Simulation summary

| Crystal | Symmetry | System | Method | Remark | Result |
|---|---|---|---|---|---|
| reaction of H₃O⁺(aq) with the AlN model cluster Al(OH)₂(H₂O)-NHAl(OH)₂(H₂O) that hydrolyzes the Al–N bond | - | 3 further explicit waters, etchant at 1 mol/L, hydrolysis | ωB97M-V/SMD//B3LYP-D4 | this method missed its lab check; includes the metal's uptake of water; the metal may hold too few waters; forms with a further bridge, which can be much lower, were left out | Gibbs energy ΔG of the post-reactive complex relative to the reactants at infinite separation (25 °C) -91.3 kJ/mol |
| alpha-antimony(III) telluride | - | antimony-site manganese (Mn_Sb), with the pure elements as reservoirs | rev-vdW-DF2 with HSE06 band edges | an unsure finite-size correction; not checked against measurements | defect formation energy E^f for a mid-gap Fermi level -0.16 eV; equilibrium charge state for a mid-gap Fermi level -1 e |
| wurtzite gallium nitride | P6₃mc | pair made of nitrogen-site arsenic and gallium-site boron (As_N–B_Ga), charge +1, Cs symmetry, local vibrational mode: the 5th highest of 7, mainly a stretch of As-B, in a phonon gap | r2SCAN | its lab check passed, but had no case like this | ¹¹B→¹⁰B isotope shift of the harmonic frequency for the defect's B atom 7.0 1/cm; harmonic wavenumber shift Δν for ¹⁵N-for-¹⁴N substitution at one nitrogen atom 1.58 Å from the defect's boron -6.1 1/cm |
| the reaction CH3OH* → CH2OH* + H* on Ru(0001) precovered with 2.9 PF3 per nm² | - | 1.02 nm² cell | harmonic transition-state theory on rev-vdW-DF2 | this method missed its lab check on clean surfaces' barriers | decadic logarithm of the forward rate coefficient in s⁻¹ at 200 °C 6.2; decadic logarithm of the forward rate coefficient in s⁻¹ at 300 °C 7.3; decadic logarithm of the forward rate coefficient in s⁻¹ at 400 °C 8.0; log10 of the site-normalized backward rate constant in s⁻¹ at unit coverages, 300 °C 6.0 |
| pristine tungsten (110) substrate | - | O atom (in C8H10O2Ru; bonded to C, and to W of the surface) of the adsorbed product of the step Ru(dmbd)(CO)3 → Ru(dmbd)(CO)2* + CO* (dmbd = 2,3-dimethylbutadiene), coverage 0.88 per nm² | RPBE ΔSCF on r²SCAN+rVV10 geometries | not checked against measurements; the product may have lower forms | ΔBE(O 1s) vs. O bonded to C in Ru(dmbd)(CO)₃(g) (adsorbate-free surface work function added) -3.59 eV |
| amorphous oxide of Ga and Zn in the atomic ratio 1:5 | - | O atom (bonded to 3 Ga; 2.74 Å from the defect) at an O vacancy holding two H (charge 0; as two H on metals; the missing O was bonded to 2 Ga and 1 Zn; nearest metals Ga at 1.8 Å, Zn at 2.0 Å, Ga at 2.8 Å, Zn at 3.2 Å and Zn at 3.3 Å) | r2SCAN | not checked against measurements; a learned potential made the glass; includes a lasting rearrangement of the glass; with the core hole its sign may differ | initial-state O 1s binding energy relative to the average for oxygen in the defect-free film 0.55 eV; defect-induced initial-state shift in the O 1s binding energy of the same atom 0.22 eV |
| zirconium-doped α-Ga₂O₃ (R-3c), 6.25% Ga-site substitution, 2.6×10²¹ cm⁻³ | - | periodic array of neutral dopants, at the undoped r2SCAN lattice, no spin-orbit coupling | TASK on r²SCAN geometries | not checked against measurements; dopant states pin the Fermi level, so the carrier count is an estimate | mean energy of the second-lowest Zr d level in the conduction band relative to the VBM 6.53 eV; bottom of the second-lowest zirconium d level in the conduction band above the valence band edge 6.40 eV; top of the second-lowest Zr d-derived conduction-band level, measured from the valence band maximum 6.75 eV; occupancy of the second-lowest-energy Zr d-like state in the CB 0.0 %; Zr weight of the second-lowest Zr d level in the CB 74 % |
| gallium phosphide | F4̄3m | C replacing Ga at the coherent twin interface with (111) twin plane, a rotation twin, charge +1, relative to its site in the bulk on the polar fault's lower-energy side | HSE06 on r²SCAN geometries (VASP) | not checked against measurements; uncertain by about 0.005 eV from the potential step across the fault | segregation energy E_seg (negative if favourable) in locally hexagonal stacking, 1.2 Å from the fault centre on the anion-face side 0.045 eV; site energy at 2.0 Å from the fault center toward the cation face (cubic stacking) -0.033 eV |
| diamond cubic silicon | - | pair made of a substitutional gold atom and iron in an interstitial position (Au_Si–Feᵢ), charge +1, spin 1, about Cs symmetry, nucleus: Si with 4 Si at 2.34 to 2.36 Å, 5.93 Å from the atom with the most spin | PBEsol on HSE06 geometries | another electronic state than HSE06's; may be spin-contaminated | Voronoi spin population of the atom -0.014 electrons |
| amorphous oxide of In and Zn in the atomic ratio 1:3 | - | H atom (of a hydroxyl; nearest O at 1.033 and 1.47 Å; its O has Zn at 1.99 Å (which has 4 O), Zn at 1.99 Å (4 O), Zn at 1.99 Å (4 O)) at interstitial H (charge +1; as a hydroxyl; nearest metals Zn at 2.4 Å, Zn at 2.4 Å, Zn at 2.5 Å, Zn at 2.5 Å and In at 3.0 Å) | HSE06 on r²SCAN geometries | such values missed their lab check, which had only other elements; a learned potential made the glass; includes a lasting rearrangement of the glass | ²H quadrupolar coupling constant (C_Q) 0.126 MHz; asymmetry parameter η of the electric field gradient tensor 0.12 |
| amorphous In-Ga-Zn oxide (In:Ga:Zn = 2:1:2) | - | Zn atom (bonded to 5 O; 2.63 Å from the defect) at interstitial H (charge -1; as a hydroxyl; nearest metals In at 2.6 Å, Zn at 2.6 Å, Zn at 2.6 Å, In at 2.7 Å and In at 2.8 Å) | r2SCAN | such values missed their lab check; a learned potential made the glass; it may ionize in a larger cell; metals trap two of the electrons, and in HSE06 such forms are almost never as stable as charge +1 | ⁶⁷Zn quadrupole coupling constant (C_Q) 14.0 MHz; asymmetry parameter η of the electric field gradient tensor 0.83 |
| CuAlP₂Se₆ monolayer with the CuInP₂S₆ prototype structure | - | relaxed from a polar start, dipole pointing up | PBEsol | not checked against measurements; another form is lower than the polar one | lattice parameter 6.253 Å; vertical distance between the topmost and bottommost atoms 3.37 Å; out-of-plane 2D polarization (positive upward) 4.08 pC/m; electric potential of the vacuum above relative to the vacuum below 0.461 V |
| the gas-phase dissociative ionization e⁻ + GeMe3(dmp) → GeMe3 + dmp⁺ (rearranged) + 2 e⁻ | - | dmp: 3-dimethylaminopropyl | PBE0-D3(BJ)//ωB97X-D3(BJ) | not checked against measurements | 0 K thermochemical limit for the reaction 8.24 eV |
| nitrided SiO2 on 4H-SiC(11-20) | - | Si atom (bonded to 4 O at 1.60 to 1.64 Å; 6.1 Å from the defect's centre; 3.5 Å into the amorphous SiO2 from the other interface) at interstitial H (charge +1; 3.1 Å into the amorphous SiO2 from the interface) in a stack | HSE06 ΔSCF | atoms' shifts narrowly missed their lab check; one small model of the interface; the frozen core made Si's shifts 12% too large in test molecules | Si 2p BE shift vs. the same atom without the defect 0.48 eV |
| NH₂NH(ads) on Rh(211) precovered with cyclopentadienyl (Cp) groups at 1.7 per nm² | - | 1.78 nm² cell | RPBE//rev-vdW-DF2 | the same calculation in rev-vdW-DF2 missed its lab check on clean surfaces; the search may have missed a lower arrangement of the layer; the clean surface was searched harder than the layer; the clean surface's cell may differ in width | E_ads − E_ads(clean surface), positive if weaker 0.08 eV |
| (Zn, Sb) co-doped anatase TiO₂ (2 Zn_Ti + 4 Sb_Ti in 12 f.u.) | - | lowest arrangement found, stress-free | r²SCAN+rVV10 | this method missed its lab check; these methods wrongly put other TiO2 phases below rutile | energy relative to rutile 128.2 meV per formula unit |